First-principles data

compound; space group; system; theory; remark; result
Bi2Sr2CaCu2O8; I4/mmm; at 4.5 GPa; optB88-vdW; doubtful; DOS within ~0.4 eV of EF 0.163 states/eV per atom
Hf3Nb5C2N6; Amm2, no. 38; ε_biax = -1% in the (001) plane; optB88-vdW; -; DOS within ~0.4 eV of EF 0.327 states/eV per atom
W5Ge3; P63/mcm, no. 193; -; DFT (PBE); -; DOS within ~0.4 eV of EF 0.683 states/eV per atom
SnCd2Zn3O6; P3m1, no. 156; -; r2SCAN meta-GGA; -; DOS within ~0.4 eV of EF 0.066 states/eV per atom
ordered Ta0.25Nb0.75C; Pmm2, no. 25; ε_biax = +1.2% in the (100) plane; optB88-vdW; -; DOS within ~0.4 eV of EF 0.233 states/eV per atom
GaAl2Br9; P-3m1, no. 164; -; DFT-LDA; doubtful; DOS within ~0.4 eV of EF 0.376 states/eV per atom
HfNbCN; C2, no. 5; -; r2SCAN+D3(BJ); -; "DOS within ~0.4 eV of EF 0.305 states/eV per atom; total-energy difference E − E(ordered R3m) -2.472 meV/atom"
RuCoSi4; R-3m, no. 166; under 16 GPa pressure; PW91; -; DOS within ~0.4 eV of EF 0.356 states/eV per atom
SrLa2Cu2O6; I4/mmm, no. 139; -1% strain applied along the [100] axis; revPBE; -; DOS within ~0.4 eV of EF 0.169 states/eV per atom
monoclinic RhBi2; -; ε_biax = -3% in the (001) plane; r2SCAN meta-GGA; -; "DOS within ~0.4 eV of EF 0.316 states/eV per atom; strain energy per atom 27.71 meV/atom; avg. in-plane stress (+ = tension) -6.065 GPa"
Fe3Mn6GeSi2; P-3m1, no. 164; biaxially strained by -2.25% in the (0001) plane, cell otherwise fixed; DFT (PBEsol); -; "DOS within ~0.4 eV of EF 0.935 states/eV per atom; spin polarisation of the electronic states near the Fermi level 6.87 %; maximum local spin moment 1.946 Bohr magnetons; avg. in-plane stress (+ = tension) -16.16 GPa"
SiC; P3m1, no. 156; -; DFT (PBEsol); -; DOS within ~0.4 eV of EF 0.117 states/eV per atom
Cu2NiO3; P42/mmc; -; DFT (PBE); -; "DOS within ~0.4 eV of EF 0.634 states/eV per atom; G_Hill 29.61 GPa; Hill-averaged Young's modulus 83.50 GPa; elastic modulus C11 216.1 GPa; elastic modulus C12 81.38 GPa; elastic modulus C13 129.9 GPa"
ordered Nb4NiSn0.5Si0.5; P422, no. 89; ε_biax = +2.25% in the (110) plane; r2SCAN meta-GGA; -; "DOS within ~0.4 eV of EF 0.878 states/eV per atom; strain energy per atom 17.63 meV/atom; avg. in-plane stress (+ = tension) 6.846 GPa"
TaMo3S8; Imm2, no. 44; +0.5% strain applied along the [001] axis; PBE+D3(BJ); doubtful; DOS within ~0.4 eV of EF 0.228 states/eV per atom
Y5Pb3; P63/mcm; +1% biaxial strain in the (10-10) plane; optB86b-vdW; -; DOS within ~0.4 eV of EF 0.690 states/eV per atom